r²SCAN predicts that O3 Pd1 Sr1 (space group Cmcm, no. 63) (evaluated at temperature T = 600 K) has a median group velocity of heat-carrying phonons along the direction of lowest thermal conductivity of 2.5 km s⁻¹ and a median lifetime of phonons carrying heat along the worst-conducting direction of 9.7 ps.
r²SCAN predicts that AlB2-type MgB2 (space group P6/mmm) (at 300 K) has a median group velocity of heat-carrying phonons along the direction of lowest thermal conductivity of 5.3 km s⁻¹ and a median lifetime of phonons carrying heat along the worst-conducting direction of 14 ps.
r²SCAN+rVV10 predicts that HfSe3 (space group P21/m) (at 300 K) has a median group velocity of heat-carrying phonons along the direction of lowest thermal conductivity of 1.3 km s⁻¹ and a median lifetime of phonons carrying heat along the worst-conducting direction of 64 ps.
r²SCAN predicts that Ag1 B2 O6 Sr2 (space group C2/m, no. 12) (evaluated at temperature T = 300 K) has a median velocity of phonons carrying heat along the best-conducting direction of 2.1 km s⁻¹ and a median relaxation time of heat-carrying phonons along the highest-κ direction of 5.5 ps.
r²SCAN+rVV10 gives CrAsSe3 (space group Pnma) (at 600 K) a median group velocity of heat-carrying phonons along the direction of lowest thermal conductivity of 1.3 km s⁻¹ and a median lifetime of phonons carrying heat along the worst-conducting direction of 15 ps.
r²SCAN gives Cl1 Ho1 O3 Te1 (space group Pnma, no. 62) (evaluated at temperature T = 600 K) a median velocity of phonons carrying heat along the best-conducting direction of 2.0 km s⁻¹ and a median relaxation time of heat-carrying phonons along the highest-κ direction of 1.9 ps.
r²SCAN+rVV10 gives monoclinic NbTe2 (evaluated at temperature T = 300 K) a median velocity of phonons carrying heat along the best-conducting direction of 1.4 km s⁻¹ and a median relaxation time of heat-carrying phonons along the highest-κ direction of 12 ps.
r²SCAN+rVV10 predicts that alpha-GeSe (evaluated at temperature T = 300 K) has a median velocity of phonons carrying heat along the best-conducting direction of 1.6 km s⁻¹ and a median relaxation time of heat-carrying phonons along the highest-κ direction of 13 ps.